DFT results

Within AM05, Ba3LaY3O9 (R3) (remark: doubtful: it includes the strain energy of another functional's geometry) is found to have an energy of mixing from Ba3Y4O9 and Ba3La4O9 in the R3 structure of 3.530 meV/atom.

rhombohedral Ba$_3$La$_2$O$_9$Y$_2$ (R3, rhombohedral) was studied in DFT-PBEsol, where its energy of mixing from Ba3Y4O9 and Ba3La4O9 in the R3 structure equals -6.978 meV/atom.